Calculated properties

[PBE] YNb3C3 [P-6m2]: density of states within about 0.2 eV of the Fermi level = 0.747 states/eV per atom